Computed values

At the r2SCAN+U level, H2 Li3 O9 P2 V1 in C2/m, #12 shows a magnetic moment per atom of 0.12 Bohr magnetons per atom.

At the r2SCAN+rVV10 level, Ba1 Rb2 Sn2 Te4 in C2/m, #12 shows a Vzz at the Rb nucleus of -1.79 ×10²¹ V/m², a η of the EFG at Rb of 0.03, a magnitude of CQ(Rb) of 5.77 MHz, a highest zero-field quadrupole resonance frequency of the Rb nuclei of 2.89 MHz, a Vzz at the Ba nucleus of -4.45 ×10²¹ V/m² and a η of the EFG at Ba of 0.84.

According to r2SCAN, Y6ScZn2 in C2/m has a stiffness matrix element C44 of 31.2 GPa, a stiffness matrix element C55 of 12.9 GPa, a stiffness matrix element C66 of 37.4 GPa, a stiffness matrix element C15 of -8.2 GPa, a stiffness matrix element C25 of 2.3 GPa and a stiffness matrix element C35 of 2.3 GPa.

According to r2SCAN, 12H-Na2Ba6Cr2Ru2O17 has a 2p orbital population per O atom (occupied states) of 5.0 and an occupied O 2p band center relative to the valence band maximum of -3.92 eV.

At the r2SCAN+U level, Cr2 Ni3 O8 in C2221, #20 shows a density-of-states mass of conduction electrons of 1.4 m_0, a Nc at 300 K of 4.3e+19 cm⁻³, a gap to the next-higher conduction band in the same spin channel of 0.15 eV, a separation between the spin-up and spin-down conduction band minima of 1.06 eV, a mh of 3.9 m_0 and a valence-band density-of-states effective mass of 3.6 m_0.

At the r2SCAN level, N2 S1 Ti4 Zn1 in P-6m2, #187 shows a mean Bader basin volume V_Bader of Zn of 21.4 Å^3, a mean Bader basin volume V_Bader of Ti of 9.4 Å^3, a mean Bader basin volume V_Bader of N of 11.7 Å^3 and a mean Bader basin volume V_Bader of S of 17.9 Å^3.

According to r2SCAN, Au6 Ca1 In5 in C2/m, #12 has a Vzz at the Ca nucleus of 1.72 ×10²¹ V/m², a η of the EFG at Ca of 0.66, a magnitude of CQ(Ca) of 1.69 MHz and a highest zero-field quadrupole resonance frequency of the Ca nuclei of 0.346 MHz.

According to r2SCAN, Al1 La2 Si3 in Imm2, #44 has a stiffness matrix element C11 of 138 GPa, a stiffness matrix element C12 of 49.4 GPa, a stiffness matrix element C13 of 59.7 GPa, a stiffness matrix element C22 of 102 GPa, a stiffness matrix element C23 of 53.4 GPa and a stiffness matrix element C33 of 177 GPa.

At the r2SCAN+rVV10 shifted to the HSE06 gap level, C17H18O3S in P-1 shows a photon energy hν at the 1 per micron onset of direct absorption of 4.53 eV, a computed absorption edge offset above Eg of 0.02 eV, a photon energy hν at the 10 per micron onset of direct absorption of 4.82 eV, a direct absorption coefficient at 589 nm of 0.00 per μm and a maximum theoretical PV efficiency for a 0.5-micrometer-thick absorber (direct absorption only) of 0.0 %.

At the r2SCAN+U level, LiZnNiF6 in P42nm shows an energy separation between the spin-up and spin-down valence band maxima of 0.50 eV and a conduction band edge splitting ΔEc between spin channels of 1.74 eV.

According to r2SCAN, B2 Co2 Sr1 in I4/mmm, #139 has an electronic density of states at the Fermi level N(EF) of 0.22 per eV per atom.

At the r2SCAN level, Ag3 Zn7 in C2/m, #12 shows an atomic volume of 14.9 Å^3/atom.